Simulation summary

According to HSE06 hybrid DFT, As2O2S (P1) has a calculated band gap of 3.50 eV.
According to HSE06 hybrid DFT, Zn2Pt2SnO8 (Pm) has a calculated band gap of 2.42 eV.
At the HSE06 hybrid DFT level, WBO4 (Amm2) shows a calculated band gap of 1.86 eV.
At the HSE06 hybrid DFT level, RbCuSe (P-6m2) shows a calculated band gap of 1.28 eV.
According to DD-r2SCANH, Mg3BeS4 (Pmn21) has a calculated band gap of 5.83 eV.
According to r2SCAN meta-GGA, Tl2O (R-3m) has a calculated band gap of 0.70 eV.
At the HSE06+D3 level, (NO)(BF4) (P212121) shows a calculated band gap of 4.92 eV.
According to HSE06 hybrid DFT, LiLu2AgMg8S12 (F222) has a calculated band gap of 3.37 eV.